| crystal | space group | system | functional | result | measured |
|---|---|---|---|---|---|
| ZrI4 | C2/c | -1.5% biaxial strain in the (001) plane | PBE+D3(BJ) | cell length a 13.29 angstrom; lattice parameter b 8.138 angstrom; lattice constant c 7.092 angstrom; ρ_calc 5.186 g/cc; mean nearest-neighbour (NN) spacing 2.779 angstrom; minimum first-shell coordination distance d_min of Zr 2.710 angstrom | unstrained ZrI4 (cubic, Pa-3): density = 4.85 g/cm³ (298 K) |
| Eu1 Ge2 P2 | P4₂mc, tetragonal | - | PBE+U | magnetic moment 1.4 Bohr magnetons per atom | - |
| cubic double perovskite ScPb₂TaO₆ | - | - | GGA-PBEsol | enthalpy of formation -2.4 eV atom⁻¹ | - |
| Al1 Sb1 Zr6 | P-6m2, hexagonal | external pressure of 7.5 GPa | CHGNet 0.3.0 (machine-learned potential) | V/N 21 Å³ per atom | - |